Within ωB97M-V without VV10//ωB97X-D3(BJ), gaseous SiMe2(OEt)2 (name: diethoxydimethylsilane) is found to have a dipole moment μ of 0.41 D.
Within PBE0-D3(BJ), gaseous W(NtBu)2(OH)2 is found to have a μ of 1.33 D, an E_HOMO of -6.73 eV, a theoretical ΔE_HOMO-LUMO of 6.17 eV, an E_ZPE of 736.8 kJ mol⁻¹, a standard-state entropy at 298 K of 563 J/(mol K) and a harmonic wavenumber of the most intense infrared absorption of 1308 1/cm.